Calculated properties

Formula & System & Functional & Remark & Electronic free energy relative to AcBbA BcCaB stacking with 3×10¹³ electrons per cm² [meV per unit cell] \\
\hline
a bilayer of α-In2Se3-type In2S3 (fourfold side down) on α-In2Se3-type In2S3 (fourfold side up) midway between AcBbA BcCaB and AcBbA CaAbC stacking & sites lettered from the bottom, anions in capitals, doped by two symmetric gates, carriers at 300 K, atoms held fixed & rev-vdW-DF2 & not checked against measurements & 19.93 \\